Q: What does DFT (PBEsol) give for a neutral tellurium vacancy defect in MgPd7Te2 (I4/mmm) (30-atom cell, from the pure elements)?
A: The formation energy is 2.85 eV.